Simulation summary

When Ga$_3$Ru$_2$ (I4/mmm) (+0.75% uniaxial strain parallel to [100]) is calculated with MACE-MPA-0 (machine-learned potential) (remark: without LO-TO splitting), the highest phonon wavenumber at q = 0 (without LO–TO splitting) is 212 cm⁻¹.